Calculated properties

Cd3Hg3S2Se4 (P1) was studied in HSE06 (remark: doubtful: it includes the strain energy of another functional's geometry), where its E_mix (ref. Cd3SSe2 and Hg3SSe2, both Cc) equals -1.135 meV per atom.